First-principles data

WMoP2Br2 in P3m1, No. 156
functional: SevenNet-0+D3(BJ) (machine-learned potential)
remark: doubtful: it relaxed to a cell whose proportions differ from the given one's by over 8%
bulk elastic modulus: 61 GPa

YScN2 in P4/mmm, No. 123, 1 + 1 superlattice
functional: PBEsol
bulk elastic modulus: 186 GPa

ScTiCuAl3 in P-6m2, 2 + 2 superlattice
functional: MACE-MPA-0 (machine-learned potential)
bulk elastic modulus: 88 GPa

HfZrNi2Au2Al2 in P-3m1, No. 164, 2 + 2 superlattice
functional: PET-OMat-S (machine-learned potential)
bulk elastic modulus: 140 GPa

ZrTaC2 in P-3m1, No. 164, 3 + 3 superlattice
functional: r2SCAN
bulk elastic modulus: 281 GPa

K6OSeS in P3m1, 1 + 1 superlattice
functional: MACE-MPA-0 (machine-learned potential)
bulk elastic modulus: 21 GPa

Y2CdZn in Pmma, No. 51
functional: MACE-MPA-0 (machine-learned potential)
bulk elastic modulus: 54 GPa

Ta5V5Ru2 in Pmmm, No. 47, 1 + 1 superlattice
functional: PET-MAD-S 1.6 (machine-learned potential)
bulk elastic modulus: 178 GPa

Mn2Cu5Ni5 in Pmc2_1, No. 26, 2 + 2 superlattice
functional: MACE-MPA-0 (machine-learned potential)
bulk elastic modulus: 142 GPa

CdTiAl2 in P4/mmm, No. 123
functional: HSE06
bulk elastic modulus: 105 GPa

BaSrAu2As2 in P-3m1, No. 164, 1 + 1 superlattice
functional: MACE-MPA-0 (machine-learned potential)
bulk elastic modulus: 53 GPa

MnNbCo4 in Pmma, No. 51, 2 + 2 superlattice
functional: MACE-MPA-0 (machine-learned potential)
bulk elastic modulus: 177 GPa

Ta4MoWFe2 in P4/mmm, No. 123, 1 + 1 superlattice
functional: EAM (force field)
bulk elastic modulus: 185 GPa

CdHgSe2 in P-4m2, No. 115, 1 + 1 superlattice
functional: PBEsol
bulk elastic modulus: 52 GPa

Ni2Pd2GeSi in P4mm, No. 99, 1 + 1 superlattice
functional: MACE-MPA-0 (machine-learned potential)
bulk elastic modulus: 141 GPa

Zr6CN in P312, No. 149
functional: PET-OMAD-S (machine-learned potential)
bulk elastic modulus: 123 GPa

TiCdMg2 in P4/mmm, No. 123
functional: PBEsol
bulk elastic modulus: 66 GPa

MnRh5 in Cmmm
functional: MACE-MPA-0 (machine-learned potential)
bulk elastic modulus: 236 GPa

CuIrAl4 in P4/mmm, No. 123, 1 + 1 superlattice
functional: PET-OMAD-S (machine-learned potential)
bulk elastic modulus: 107 GPa

NaLiB2C2 in P-6m2, No. 187, 2 + 2 superlattice
functional: SevenNet-l3i5 (machine-learned potential)
bulk elastic modulus: 140 GPa

SrCuP in P-6m2
functional: HSE06
bulk elastic modulus: 68 GPa

La4Se3S3 in P-1, No. 2, 2 + 2 superlattice
functional: PET-OMat-S (machine-learned potential)
bulk elastic modulus: 55 GPa

CaPt2BiSb in P2_1/m, No. 11
functional: PET-MAD-S 1.6 (machine-learned potential)
bulk elastic modulus: 82 GPa

TaZrInGa in P4mm
functional: PBEsol
bulk elastic modulus: 132 GPa

Pt4CoNi in P4/mmm, 1 + 1 superlattice
functional: LDA
bulk elastic modulus: 279 GPa

BaSrSe4Te2 in P2_1, No. 4, 2 + 2 superlattice
functional: MACE-MPA-0 (machine-learned potential)
bulk elastic modulus: 29 GPa

Al2SbAs in P-6m2, No. 187, 1 + 1 superlattice
functional: r2SCAN
bulk elastic modulus: 77 GPa

Nb6GeSb in P-4m2, No. 115, 2 + 2 superlattice
functional: PBEsol
bulk elastic modulus: 189 GPa

LaZnAlGaGe in P4mm, 1 + 1 superlattice
functional: PET-OMat-S (machine-learned potential)
bulk elastic modulus: 67 GPa

AlAg in P-6m2, No. 187, 1 + 1 superlattice
functional: PBEsol
bulk elastic modulus: 107 GPa

SrPtSi2Ge in I4mm, No. 107
functional: PBEsol
bulk elastic modulus: 101 GPa

SrLiP in P-6m2, No. 187
functional: PBEsol
bulk elastic modulus: 46 GPa